Crystal	System	Functional	Remark	Stable charge across the gap of amorphous InGaZnO4 [e]
an O vacancy with added F near the interface of amorphous SiO2 on amorphous InGaZnO4 (model 2)	1.2 Å into the amorphous InGaZnO4 from interface 1	HISS	one site in one model; shallow levels aren't counted	1